Calculated properties

Task: estimate the PET-MAD-S 1.6 (machine-learned potential) result for ordered CdSe$_{0.25}$Te$_{0.75}$ in Cmmm (remark: without LO-TO splitting).
Answer: highest optical phonon frequency at Γ 136 1/cm